crystal, space group, case, functional, result
Mg2Pt4B, Cmmm, at 9 GPa, DFT-LDA, density of electronic states g(E) within roughly 0.2 eV on either side of the Fermi level 0.292 states/eV per atom
Ga4Se3S, P63mc, -, rev-vdW-DF2, hole effective mass mh* harmonically averaged over directions 0.245 mₑ